Computed values

Crystal  Symmetry  Case  Theory  Remark  Electronic density of states near the Fermi level (within about 0.2 eV) [states/eV per atom]
monoclinic TiTaAl₆  C2/m  (010) surface plane, 7.6 Å film  PBE  -  0.624
monoclinic YNbSe₄  P2/m  2D sheet, 2 layers  r2SCAN  doubtful  0.144